Calculated properties

1. CaIr2O6 (P-31m): vdW-DF2 (remark: doubtful: it includes the strain energy of another functional's geometry) energy of formation -1.56 eV per atom
2. Ag2Al2Se3Te (C2): r2SCAN+D3(BJ) (remark: doubtful: it includes the strain energy of another functional's geometry) energy of formation -0.62 eV per atom